DFT results

Task: estimate the DFT (PBEsol) result for Ga2CuAuO4 (space group No. 187) (pressurized to 6 GPa).
Answer: volume per atom 11 Å³ per atom

Q: What does r²SCAN+rVV10 give for InPdAg2Au (space group No. 160)?
A: The DOS near E_F (about ±0.2 eV) is 0.297 states/eV per atom.

Task: estimate the rSCAN result for a two-dimensional structure of molybdenum disulphide.
Answer: electron work function 6.1 eV

Task: estimate the PET-OMAD-S (machine-learned potential) result for zinc silicon nitride (space group No. 156).
Answer: volume per atom 10 Å³ per atom

Task: estimate the DFT (PBEsol) result for Ru4Sn3Si (space group R3) (remark: doubtful: it includes the strain energy of another functional's geometry).
Answer: E_form -0.2 eV/atom

Q: What does DFT (PBEsol) give for ordered Ba0.5Ca0.5PbO3 (space group No. 123)?
A: The calculated density is 7.477 g/cm^3, the average nearest-neighbor distance is 2.283 Å, the unit cell dimension a is 4.244 Å, the c is 8.479 Å and the mean bond length between the Pb site and its 6 nearest neighbours is 2.122 Å.

Task: estimate the r²SCAN+rVV10 result for Al3B4N7 (space group Cm).
Answer: unit cell dimension a 7.317 Å, lattice parameter b 6.492 Å, c 7.286 Å, calculated density 2.454 g/cm^3, average nearest-neighbor distance 1.520 Å and interaxial angle β in the conventional cell 119.6 deg

Task: estimate the DFT (PBE) result for δ-ZrH2 (space group Fm-3m) (remark: without LO-TO splitting).
Answer: highest Γ-point phonon frequency 1211 cm^-1

Q: What does PET-OMat-S+D3(BJ) (machine-learned potential) give for magnesium silicon nitride (space group No. 156)?
A: The C44 is 65.26 GPa.

Q: What does DFT (PBE) give for YCd4SbO4 (space group P4/mmm) (at 5 GPa)?
A: The min. optical phonon freq. at Γ (imag. as negative) is 10.09 cm^-1.

Q: What does DFT (r2SCAN) give for Al3ScC3 (space group No. 194) (remark: without LO-TO splitting)?
A: The highest Γ-point phonon frequency is 837 cm^-1.

Q: What does DFT (PBEsol) give for SrBa2SeO6 (space group No. 225)?
A: The ε_s is 19.

Task: estimate the DFT (PBE) result for H2HfTeO6 (space group No. 148) (remark: without LO-TO splitting).
Answer: highest Γ-point phonon frequency 1311 cm^-1

Q: What does DFT (PBEsol) give for Ag2Ge2O3 (space group No. 166) (pressurized to 3 GPa)?
A: The min. optical phonon freq. at Γ (imag. as negative) is -124.1 cm^-1.

Q: What does EAM (force field) give for Cu2Ni2Co (space group No. 160) (remark: without LO-TO splitting)?
A: The highest Γ-point phonon frequency is 295 cm^-1.

Q: What does DFT (PBE) give for ZnCdNiFe (space group No. 25) ((001) in-plane biaxial strain of +1.2%)?
A: The net magnetic moment μ is 0.7 μB per atom.